Calculated properties

compound  space group  system  method  density of states within about 0.4 eV of the Fermi level [states/eV per atom]
monoclinic BaNb₆ZnO₉  Cm  dopants on nearby sites  DFT-HSE06  0.146
YCuIn  P31m  Zn substituting for Cu (next to 3 In and 6 Y), 1 in 9  DFT-PBEsol  0.513